DFT results

According to PBEsol, the band of the antisymmetric Si-N stretch of N bonded to Hf and two Si (one mode per cell) at the reacting site after the step N-HfCl3* + NH3 → N-HfCl2(NH2)* + HCl (earlier: HfCl4 binds at N-H and loses Cl as HCl) on NH2/NH-terminated β-Si3N4(0001) (6.0 NH2 nm⁻², 6.0 NH nm⁻²) (1.5 nm² supercell) (remark: the product may have lower forms) has a mean length of the bonds involved in the stretch of 1.700 Å.
At the PBEsol level, the band of the O-H stretch of hydrogen-bonded OH bonded to Si (5 modes per cell) on α-quartz SiO2(10-10) with 7.6 vicinal silanols per nm² (1.3 nm² cell) shows a mean length of the bonds involved in the stretch of 1.002 Å.
At the r2SCAN+rVV10 level, the band of the Al-O stretch of OH bonded to Al (mixed with the motion of the slab's own bonds; 8 modes per cell) on AlN(0001), with OH on three in four of the top Al atoms and H2O on the rest (1.0 nm² cell) (remark: the slab has an unscreened polarization field) shows a mean length of the bonds involved in the stretch of 1.762 Å.
At the rev-vdW-DF2 level, the band of the antisymmetric C-H stretch of CH3 bonded to Si (6 modes per cell) at the reacting site after the step SiMe3Cl → SiMe3* + Cl* on bare Si(100), with buckled dimers (p(2×2)) (1.2 nm² cell) (remark: the product may have lower forms) shows a mean length of the bonds involved in the stretch of 1.104 Å.
At the rev-vdW-DF2 level, the band of the Hf-F stretch of F bonded to two Hf (mixed with the antisymmetric Hf-F stretch of F bonded to three Hf; skeletal bend at Hf bonded to five F and three O; 6 modes per cell) on fluorinated monoclinic HfO2(-111), with 18.3 F per nm² (1.3 nm² supercell) shows a mean length of the bonds involved in the stretch of 2.020 Å.
According to r2SCAN+rVV10, the band of the O-H stretch of OH bonded to two Al (the lower in wavenumber of 2 such; one mode per cell) at the reacting site before the step O-H* + SiH2Cl2 → O-SiH2Cl* + HCl on hydroxylated alpha-Al2O3 (0001) carrying 15.3 × 10¹⁴ bridging OH/cm² (1.4 nm² supercell) has a mean length of the bonds involved in the stretch of 0.961 Å and a Cartesian spring constant between the bonded atoms along the internuclear axis of 49.2 eV/Å².